r2SCAN gives a neutral S-on-P antisite in a sheet of AuPS2 (32-atom cell) (remark: doubtful) a valence band maximum below the vacuum level of 5.4 eV.